Crystal & Symmetry & Case & Functional & Result \\
\hline
NiPdK$_2$H$_6$ & No. 164 & Al$_{\mathrm{Ni}}$, 1 out of 6 & PBEsol & near-Fermi-level density of states (DOS, window half-width ≈ 0.4 eV) 0.149 states/eV per atom; spin polarization around the Fermi energy -2.09 % \\
Al$_3$Ag$_2$Sc & No. 191 & - & r2SCAN & near-Fermi-level density of states (DOS, window half-width ≈ 0.4 eV) 0.295 states/eV per atom \\
PdHf$_2$ & No. 227 & N$_{\mathrm{i}}^{0}$, 24 atoms/cell & r2SCAN+rVV10 & near-Fermi-level density of states (DOS, window half-width ≈ 0.4 eV) 0.811 states/eV per atom \\
Pt$_7$CaBa$_2$B$_2$ & No. 12 & - & PBEsol & near-Fermi-level density of states (DOS, window half-width ≈ 0.4 eV) 0.237 states/eV per atom \\
CoIr$_2$Nb & No. 123 & - & HSE06 & near-Fermi-level density of states (DOS, window half-width ≈ 0.4 eV) 0.293 states/eV per atom \\
Sn$_4$ZnAlIn$_4$Mg$_2$ & No. 23 & - & vdW-DF3-opt1 & near-Fermi-level density of states (DOS, window half-width ≈ 0.4 eV) 0.382 states/eV per atom \\
Ba3FeN3 & P63/m & - & r2SCAN & near-Fermi-level density of states (DOS, window half-width ≈ 0.4 eV) 0.161 states/eV per atom; maximum spin magnetic moment on a single atom 1.694 μ_B \\
Pd3Ni & P4/mmm & neutral Pd-on-Ni antisite, 32-atom cell & PBEsol & near-Fermi-level density of states (DOS, window half-width ≈ 0.4 eV) 1.467 states/eV per atom; spin polarization around the Fermi energy -35.01 %; total spin magnetic moment of the cell 13.38 μ_B; maximum spin magnetic moment on a single atom 0.923 μ_B \\
SnAg$_2$Au & No. 123 & - & HSE12 & near-Fermi-level density of states (DOS, window half-width ≈ 0.4 eV) 0.243 states/eV per atom \\
AlCoGe & No. 129 & Si$_{\mathrm{Ge}}$, 1 out of 8 & r2SCAN & near-Fermi-level density of states (DOS, window half-width ≈ 0.4 eV) 0.359 states/eV per atom; spin polarization around the Fermi energy 19.70 %; total spin magnetic moment of the cell 4.458 μ_B; maximum spin magnetic moment on a single atom 0.670 μ_B \\
Ag$_4$HfSc & No. 123 & Ag$_{\mathrm{Sc}}^{0}$, 24 atoms/cell & PBEsol & near-Fermi-level density of states (DOS, window half-width ≈ 0.4 eV) 0.496 states/eV per atom \\
BaCuSn & P63/mmc & Ni substituting for Cu, 1 in 8 & r2SCAN+rVV10 & near-Fermi-level density of states (DOS, window half-width ≈ 0.4 eV) 0.710 states/eV per atom \\
MgSr$_3$P & No. 221 & - & v2-sregTM & near-Fermi-level density of states (DOS, window half-width ≈ 0.4 eV) 0.878 states/eV per atom \\
AlB2-type Ga$_2$Ba & No. 191 & H$_{\mathrm{i}}^{0}$, 24 atoms/cell & LDA & near-Fermi-level density of states (DOS, window half-width ≈ 0.4 eV) 0.584 states/eV per atom \\
PtSSe & P3m1 & neutral Se-on-Pt antisite (next to 6 S), 36-atom cell & r2SCAN+rVV10 & near-Fermi-level density of states (DOS, window half-width ≈ 0.4 eV) 0.109 states/eV per atom \\
Sn3CuAg2 & R-3c & - & r2SCAN+SOC & near-Fermi-level density of states (DOS, window half-width ≈ 0.4 eV) 0.356 states/eV per atom; energy of mixing ΔE$_{mix}$ (reference states: SnCu and SnAg, both in space group P63/mmc) 29.75 meV per atom \\